Formula  Case  Functional  Remark  Segregation energy at the preferred site with respect to the substitutional position in bulk Mo (negative = exothermic) [eV]
Pb at the Σ5 (310)/[001] symmetric tilt GB in body-centred cubic Mo  A = 0.78 nm² per solute  DFT-r2SCAN  this method missed its lab check  -1.07